Simulation summary

* Ti₃Sc in Cmcm, orthorhombic, (001) facet, 9.3-Å-thick slab: DFT-PBEsol work function 4.06 eV
* Sr₃NaSb₂H in Immm, orthorhombic, (100) facet, 7.1-Å-thick slab: DFT-HSE06 (remark: doubtful: the run may have ended in a false, metastable or unconverged electronic or spin state) work function 3.31 eV
* FeCr₄Nb₅ in P4/mmm, tetragonal, (110) facet, 6.5-Å-thick slab: DFT-HSE06 work function 4.51 eV
* PdRhLaSbAs in P4/nmm, tetragonal, (100) facet, 13.4-Å-thick slab: DFT-r2SCAN work function 4.15 eV